Computed values

When an O atom (in C5O5W; bonded to C; one of 5 alike) of the adsorbed product of the step W(CO)6 → W(CO)5* + CO* on bare Al(111) surface (areal coverage of 0.91 per square nanometer) is calculated with PBEsol ΔSCF on r2SCAN+rVV10 geometries (remark: its lab check passed, but had no case like this; the product may have lower forms), the core-level O 1s binding energy (from the Fermi level, calibrated to one measured line) is 532.71 eV. We ran HSE06-D3//r2SCAN+rVV10 on RuCp2 adsorbed on β-Si3N4(0001) with 6.0 Cl and 6.0 NH per nm² (molecular adsorption, coverage 0.67 nm⁻²) (remark: not checked against measurements) and found that its adsorption energy (negative if bound) is -0.49 eV. When iron substituting for indium (Fe(In)) in bixbyite indium sesquioxide [No. 206] (S6-symmetric In site, charge +1, 4 unpaired electrons) is calculated with HSE06, the distance from Fe to O (the 4 nearest O) is 1.93 Å, the stretching force constant between Fe and O (the 4 nearest O) is 4.1 eV/Å², the distance from Fe to O (the 5th to 6th nearest O) is 2.14 Å and the stretching force constant between Fe and O (the 5th to 6th nearest O) is -0.3 eV/Å². We ran HSE06 on N on the O sublattice in amorphous HfO2/amorphous SiO2 between TiN(001) electrodes with 1.7 excess O per square nanometre (7.2 Å from the electrode's outer plane at interface 1 (with the amorphous HfO2), in the amorphous HfO2, at a site bonded to 3 Hf, 8.6×10¹³ per cm²) (remark: one site in one model) and found that its number of Bader electrons that the electrode gains from the defect is -0.52, its length of the N atom's shortest bond, to Hf is 1.970 Å and its Bader charge of the N atom is -1.74 e. We ran DD-PBE0 on HSE06 geometries on the gold interstitial (Au(i)) in alpha-gallium mononitride (0 charge state, S = 1/2, symmetry close to C1) and found that its net spin on all the Au atoms is 0.01 electrons, its net spin on all the Ga atoms is 0.51 electrons and its net spin on all the N atoms is 0.48 electrons. We ran optB88-vdW//rev-vdW-DF2 on the reaction CoCp(CO)2* → Co(CO)2* + (Cp)* on Co/Si-terminated CoSi(100) precovered with 5.1 CH3 per nm² (in-plane cell area 1.56 nm²) (remark: the same calculation in rev-vdW-DF2 missed its lab check on clean surfaces' barriers; DFT didn't follow the whole path) and found that its activation barrier from the adsorbed reactant is 1.25 eV and its energy of the transition state relative to the gas-phase reactant is -0.75 eV. We ran r2SCAN on an O atom (bonded to 1 In and 3 Zn at 1.96 to 2.16 Å) in indium zinc oxide (amorphous, 1 In per 3 Zn) (quenched structure 6, no defects) (remark: such values missed their lab check; a learned potential made the glass) and found that its quadrupole coupling C_Q of ¹⁷O is 2.86 MHz and its field-gradient asymmetry η is 0.45. When the band of the Si-O stretch of OH bonded to Si (mixed with the bend of OH bonded to Si; motion of the slab's own bonds; the lower in wavenumber of 2 such; 2 modes per cell) at the reacting site before the step O-MoCl4* + BEt3 → O-MoEtCl3* + BEt2Cl (earlier: MoCl5 binds at O-H and loses Cl as HCl) on alpha-cristobalite SiO2 (101) surface carrying 4.9 × 10¹⁴ single silanols/cm² (in-plane cell area of 1.6 nm²) is calculated with PBEsol, the mean length of the stretching bonds is 1.637 Å.